Formula	System	Theory	Remark	Result
4H-silicon carbide	F–vacancy complex (F_i–Vac_Si), at a cubic (k) Si lattice site, total spin moment 1 μB in the -2 charge state and 0 μB in the -3 charge state	DD-r2SCAN	such barriers missed their lab check, and real ones can be far lower	classical thermal barrier for electron capture from the 1D configuration-coordinate model, starting charge state -2 0.00 eV; Marcus barrier height for electron trapping at the defect with charge -2 0.00 eV
monoclinic gallium(III) oxide	vacancy–C complex (Vac_O–C_O), first O site 3-coordinate by Ga, mean 1.91 Å, second O site 4-coordinate by Ga, mean 2.01 Å, spin-only moments 1 μB (charge +1) and 0 μB (charge 0), charge 0 in a higher-lying local minimum	HISS	one charge is never the lowest (negative U); such barriers missed their lab check, and real ones can be far lower	classical thermal barrier for electron capture from the 1D configuration-coordinate model, starting charge state +1 0.05 eV; Marcus barrier height for electron trapping at the defect with charge +1 0.06 eV